Computed values

the reaction CH2CHCHCH2* → CH2CHCCH2* + H* on Rh(211) precovered with 5.6 O per nm², 1.07 nm² cell | r²SCAN+rVV10//rev-vdW-DF2 (remark: the same calculation in rev-vdW-DF2 missed its lab check on clean surfaces' barriers; the layer rearranges into a higher form than its reference, and a lower one may exist; the search may have missed a lower arrangement of the layer; the slab's lower magnetic state isn't used) | Ea from the adsorbed reactant 1.17 eV | reverse activation barrier from the separately adsorbed products 0.63 eV | ΔEa,app (covered − clean), with gas-phase reference states 0.84 eV
Ru(acac)3* → Ru(CH3C(O)CHC(CH2)O)(acac)2* + H* step on ruthenium (0001) bearing 3.1 adsorbed C2H5 per nm², 1.59 nm² cell, acac: acetylacetonate | r²SCAN+rVV10//rev-vdW-DF2 (remark: the same calculation in rev-vdW-DF2 missed its lab check on clean surfaces' barriers) | Ea from the adsorbed reactant 0.53 eV | ΔEa,app (covered − clean), with gas-phase reference states 1.04 eV